Computed values

* Si(100)-2×1 surface with one OH and one H per dimer and all OH groups aligned on one side of the row, reaction O-H* + SiCl4 → O-SiCl3* + HCl (first ligand exchange), calculated in a cell of 1.18 square nanometers: rev-vdW-DF2//r2SCAN+rVV10 (remark: r2SCAN+rVV10 missed its lab check on barriers) intrinsic activation energy (adsorbed state to transition state) 0.51 eV, energy of the transition state with respect to the infinitely separated reactants 0.15 eV, backward activation energy from the adsorbed product complex 0.87 eV, overall barrier height including desorption, max(E$_{j}$ − E$_{i}$) over all states i and later states j 0.51 eV
* gaseous SiF3(NH3), name: amminetrifluorosilicon: ωB97M-V//ωB97X-D3(BJ) Si 3s character of the excess-electron orbital in the fragmented anion 45 %, Si 3p character of the excess-electron orbital in the fragmented anion 29 %, F 2p character of the excess-electron orbital in the fragmented anion 20 %, excess-electron orbital weight outside the occupied shells of the isolated atoms (dissociated anion) 5 %, rms radius of the added electron's orbital after fragmentation of the anion 1.6 Å
* Fe on Ga's site near the interface of amorphous Al2O3 on amorphous InGaZnO4, 2.3 Å into the amorphous InGaZnO4 from interface 1: HISS (remark: one site in one model; the glass itself may hold the carrier; the same calculation in HSE06 missed its lab check) trap energy E$_{T}$ − E$_{V}$ for the +2/+1 transition, with respect to the a-InGaZnO$_{4}$ valence band 0.44 eV
* gas-phase reaction Al(N(CH3)2)2F → Al(N(CH3)2)2 + F: PBE0-D3(BJ) (remark: not checked against measurements) reaction enthalpy Δ$_{r}$H at T = 298 K 638.5 kJ mol⁻¹, entropy of reaction at 298 K and 1 bar 139 J/(mol K)
* clean (100)-oriented TiN surface, C atom (in C3H9Si; bonded to 3 H and Si, and to Ti of the surface) of reacted SiMe3Cl (split into C3H9Si (on N and Ti) and Cl (on Ti)), adsorption density 0.86 nm⁻²: PBEsol ΔSCF on r2SCAN+rVV10 geometries (remark: not checked against measurements; other products may be lower) chemical shift of the carbon 1s binding energy relative to C with 3 H and one Si as neighbours in chlorotrimethylsilane vapour, with the surface's pre-adsorption work function added -2.30 eV
* 4H-SiC, silicon vacancy defect adjacent to a hydrogen interstitial defect, 4H polytype, charge -1, spin 1, on the hexagonal site of Si, about C3v symmetry, nucleus: Si with 4 C at 1.83 to 1.90 Å, 1.83 Å from the atom with the most spin, mean of 3 alike: DD-PBE0 on HSE06 geometries net unpaired spin inside the atomic Voronoi polyhedron 0.003 electrons
* gas-phase reaction In(OH)3 → In(OH)2 + OH: a collision-limit estimate on CCSD(T)//PBE0-D3(BJ) (remark: not checked against measurements) log10 of the upper limit to the high-pressure-limit rate constant (s⁻¹) at 200 °C -20.5, log10 of the upper limit to the high-pressure-limit rate constant (s⁻¹) at 300 °C -13.8, log10 of the upper limit to the high-pressure-limit rate constant (s⁻¹) at 400 °C -9.1
* Mo [Im-3m], interstitial C at the 1/2⟨111⟩ screw dislocation, Burgers vector 1/2⟨111⟩, line along ⟨111⟩, one defect per 8.1 Å of line: DFT (PBEsol) (remark: the same calculation in r2SCAN missed its lab check in other metals) defect–dislocation binding energy, positive for attraction 1.40 eV